tetragonal MnCo3 (P4/mmm) was studied in DFT (PBE), where its V/N equals 12 Å^3/atom.

Zn2SSe (P3m1) (-4.5% biaxial strain in the (0001) plane, other dimensions held) was studied in DFT (PBE) (remark: without LO-TO splitting), where its highest optical phonon frequency at Γ equals 322 cm-1.

WMo3Se3Te5 (P3m1) (+1.12% shear strain between [1-100] and [0001]) was studied in rev-vdW-DF2, where its elastic strain energy equals 0.173 meV/atom and its shearing stress (τ) equals 0.212 GPa.

tetragonal ordered Ba0.5Sr0.5F2 (P4/nmm) was studied in DFT (PBEsol), where its mass density equals 4.732 g/cc, its average nearest-neighbor distance ⟨dNN⟩ equals 2.562 Å, its a equals 4.197 Å, its cell parameter along the c axis equals 11.99 Å and its average nearest-neighbor distance at the 8-coordinate Ba site equals 2.633 Å.